First-principles data

According to BSE on r2SCAN, Sr6Nb2O11 [P1] has a linear dichroism at the O 1s absorption edge of 4.56 Mb and a BSE core-exciton binding energy of the first O K-edge peak of 1.4 eV.
At the BSE on r2SCAN level, Zn$_2$BeO$_3$ [Cmc2$_1$, No. 36] shows a linear dichroism at the O 1s absorption edge of 0.80 Mb and a BSE core-exciton binding energy of the first O K-edge peak of -1.9 eV.
At the BSE on r2SCAN level, La2ZnPtO6 [P21/c] shows a linear dichroism at the O 1s absorption edge of 4.71 Mb and a BSE core-exciton binding energy of the first O K-edge peak of 1.3 eV.
At the BSE on r2SCAN level, Ba$_2$TiOF$_6$ [Cc, No. 9] shows a linear dichroism at the O 1s absorption edge of 3.37 Mb and a BSE core-exciton binding energy of the first O K-edge peak of 3.5 eV.
At the BSE on r2SCAN level, pyrochlore lanthanum cerate shows a linear dichroism at the O 1s absorption edge of 0.00 Mb and a BSE core-exciton binding energy of the first O K-edge peak of 0.9 eV.
According to BSE on r2SCAN, Rb$_2$Zn$_2$O$_3$ [P2$_1$/c, No. 14] has a linear dichroism at the O 1s absorption edge of 1.71 Mb and a BSE core-exciton binding energy of the first O K-edge peak of -0.9 eV.
At the BSE on r2SCAN level, magnesium selenate [Cmcm, No. 63] shows a linear dichroism at the O 1s absorption edge of 7.07 Mb and a BSE core-exciton binding energy of the first O K-edge peak of 3.2 eV.
According to BSE on r2SCAN, Ruddlesden–Popper Sr$_4$Ti$_3$O$_{10}$ has a linear dichroism at the O 1s absorption edge of 1.24 Mb and a BSE core-exciton binding energy of the first O K-edge peak of 0.3 eV.